formula & symmetry & system & theory & remark & result \\
\hline
GaAs (gallium monoarsenide) & - & $\mathrm{B_{Ga}}$-$\mathrm{Te_{As}}$ pair, charge +1, C3v symmetry, local vibrational mode: the 2nd highest of 2 & DFT-r2SCAN & - & fraction of the mode's kinetic energy localized on the defect's B atom 0.93; vibration angle of the defect's B atom from a ⟨111⟩ direction 0 degrees \\
AlN (aluminium nitride) & - & $\mathrm{B_{Al}}$-$\mathrm{C_{N}}$ pair, charge -1, Cs symmetry, local vibrational mode: the only one, shared by the defect's B and C & DFT-r2SCAN & may lie within the host's longitudinal optical band & fraction of the mode's kinetic energy localized on the defect's C atom 0.39; fraction of the mode's kinetic energy localized on the defect's B atom 0.35; proportion of the vibrational mode's kinetic energy carried by an N neighbour 1.75 Å away from the B of the defect (greater share of 2 such neighbours) 0.02; normalized kinetic energy distribution (KED) weight in the mode for a neighboring N atom 1.69 Å away from the defect's B 0.02; fraction of the mode's kinetic energy on an N atom 1.75 Å from the defect's B (smaller fraction of 2 such atoms) 0.02; vibration angle of the defect's C atom with respect to the c-axis 72 degrees \\
GaN (gallium mononitride) & - & $\mathrm{Na_{Ga}}$ defect, charge +1, C3v symmetry, local vibrational mode: the 3rd highest of 3, mostly of atoms other than the defect's Na, in a phonon gap & DFT-r2SCAN & the ground state's spin is unsure & normalized kinetic energy distribution (KED) weight in the mode for a neighboring N atom 2.24 Å away from the defect's Na 0.72; fraction of the mode's kinetic energy localized on the defect's Na atom 0.05; proportion of the vibrational mode's kinetic energy carried by an N neighbour 2.21 Å away from the Na of the defect (greater share of 2 such neighbours) 0.03; fraction of the mode's kinetic energy on an N atom 2.21 Å from the defect's Na (smaller fraction of 2 such atoms) 0.03 \\
HfO$_{2}$ (hafnium(IV) oxide) & Pca2$_{1}$ & $\mathrm{Zr_{Hf}}$-$\mathrm{H_{i}}$ pair, charge -1, C1 symmetry, local vibrational mode: the highest of 3 & DFT-r2SCAN & - & fraction of the mode's kinetic energy localized on the defect's H atom 0.98 \\
cubic diindium trioxide & - & $\mathrm{Al_{In}}$-$\mathrm{Si_{In}}$ pair, charge +1, C1 symmetry, local vibrational mode: the highest of 8 found about its light atoms, mainly a stretch of O-Si & DFT-r2SCAN & the structure may be metastable in r2SCAN; the defect has a further local mode, which wasn't calculated & fraction of the mode's kinetic energy localized on the defect's Si atom 0.45; normalized kinetic energy distribution (KED) weight in the mode for a neighboring O atom 1.67 Å away from the defect's Si 0.38; normalized kinetic energy distribution (KED) weight in the mode for a neighboring O atom 1.69 Å away from the defect's Si 0.05; normalized kinetic energy distribution (KED) weight in the mode for a neighboring O atom 1.70 Å away from the defect's Si 0.05; vibration angle of the defect's Si atom from a ⟨111⟩ direction 19 degrees \\
InP (indium monophosphide) & - & $\mathrm{Mg_{In}}$-$\mathrm{Si_{In}}$ pair, charge 0, Cs symmetry, local vibrational mode: the 3rd highest of 12 found about its light atoms & DFT-r2SCAN & further local modes may be missing & fraction of the mode's kinetic energy localized on the defect's Si atom 0.58; mode KE fraction on one P at 2.32 Å from defect Si (higher of 2 values) 0.19; lesser of the fractional contributions to the mode kinetic energy from the 2 P neighbours 2.32 Å away from the Si of the defect 0.18; vibration angle of the defect's Si atom from a ⟨110⟩ direction 2 degrees \\
bixbyite yttrium sesquioxide & - & $\mathrm{Si_{Y}}$-$\mathrm{Si_{Y}}$ pair, charge +2, C1 symmetry, local vibrational mode: the 7th highest of 8, mainly a stretch of O-Si & DFT-r2SCAN & - & proportion of the vibrational mode's kinetic energy carried by an O neighbour 1.69 Å away from the Si of the defect (greater share of 2 such neighbours) 0.47; fractional contribution to the mode's kinetic energy from the defect's other silicon atom 0.18; normalized kinetic energy distribution (KED) weight in the mode for a neighboring O atom 1.66 Å away from the defect's Si 0.14; normalized kinetic energy distribution (KED) weight in the mode for a neighboring O atom 1.68 Å away from the defect's Si 0.07; fraction of the mode's kinetic energy on an O atom 1.69 Å from the defect's Si (smaller fraction of 2 such atoms) 0.04 \\
quartz-type germanium(IV) oxide & - & $\mathrm{P_{Ge}}$-$\mathrm{Y_{Ge}}$ pair, charge 0, C1 symmetry, local vibrational mode: the 9th highest of 9, in a phonon gap & DFT-r2SCAN & - & modal KE fraction (nearby Ge, lower value of 2) 0.07 \\
cubic boron monoarsenide & F-43m & $\mathrm{C_{As}}$-$\mathrm{C_{As}}$ pair, charge 0, Cs symmetry, local vibrational mode: the 10th highest of 12 found about its light atoms, in a phonon gap & DFT-r2SCAN & the structure may be metastable in r2SCAN; further local modes may be missing & mode kinetic energy fraction on the defect C with the longer nearest-neighbor C–B distance 0.34; fraction of the mode's kinetic energy on a B atom 1.63 Å from the defect's C atom 0.23; mode KE fraction on one B at 1.62 Å from defect C (higher of 2 values) 0.13; lesser of the fractional contributions to the mode kinetic energy from the 2 B neighbours 1.62 Å away from the C of the defect 0.09; E$_{kin}$(atom)/E$_{kin}$(mode) for the defect C closer to its nearest B 0.04; angle of the motion from a ⟨110⟩ direction for the defect's C with the longer distance to its nearest B 20 degrees \\
4H-carborundum & P6$_{3}$mc & substitutional vanadium on the silicon site next to interstitial carbon, 4H polytype, charge +1, C3v symmetry, local vibrational mode: the only one, mainly a stretch of C-C & DFT-r2SCAN & the ground state's spin is unsure & fraction of the mode's kinetic energy localized on the defect's C atom 0.60; modal kinetic energy fraction (one C at 1.32 Å from the defect C) 0.39; vibration angle of the defect's C atom with respect to the c-axis 0 degrees \\
zinc-blende SiGe & F-43m & P on Ge's site next to interstitial F, an ordered alloy, charge 0, C3v symmetry, local vibrational mode: the 4th highest of 5, 2-fold degenerate, in a phonon gap & DFT-r2SCAN & - & fraction of the mode's kinetic energy localized on the defect's F atom 0.71; fraction of the mode's kinetic energy on a nearby Ge atom (larger contribution of 2 such atoms) 0.04; modal KE fraction (nearby Ge, lower value of 2) 0.04 \\
m-zirconium(IV) oxide & - & $\mathrm{Ge_{Zr}}$-$\mathrm{Si_{Zr}}$ pair, charge -2, C1 symmetry, local vibrational mode: the highest of 3 & DFT-r2SCAN & the structure may be metastable in r2SCAN & fraction of the mode's kinetic energy localized on the defect's Si atom 0.39; normalized kinetic energy distribution (KED) weight in the mode for a neighboring O atom 1.64 Å away from the defect's Si 0.26; normalized kinetic energy distribution (KED) weight in the mode for a neighboring O atom 1.63 Å away from the defect's Si 0.21; normalized kinetic energy distribution (KED) weight in the mode for a neighboring O atom 1.65 Å away from the defect's Si 0.07 \\
Ge (germanium) & - & $\mathrm{Sn_{Ge}}$-$\mathrm{H_{i}}$ pair, at the measured lattice, charge -1, C3v symmetry, local vibrational mode: the 2nd highest of 2, a bend or wag of H across its bond to Ge, 2-fold degenerate & DFT-r2SCAN & the cell may be too small & fraction of the mode's kinetic energy localized on the defect's H atom 0.99 \\
AlAs (aluminium arsenide) & - & $\mathrm{C_{As}}$-$\mathrm{H_{i}}$ pair, charge -2, C2v symmetry, local vibrational mode: the 7th highest of 14, mostly of atoms other than the defect's H and C & DFT-r2SCAN & may lie within the host's longitudinal optical band & proportion of the vibrational mode's kinetic energy carried by an Al neighbour 1.98 Å away from the C of the defect (greater share of 2 such neighbours) 0.23; fraction of the mode's kinetic energy on an Al atom 1.98 Å from the defect's C (smaller fraction of 2 such atoms) 0.23; proportion of the vibrational mode's kinetic energy carried by an Al neighbour 1.79 Å away from the H of the defect (greater share of 2 such neighbours) 0.20; fraction of the mode's kinetic energy on an Al atom 1.79 Å from the defect's H (smaller fraction of 2 such atoms) 0.20 \\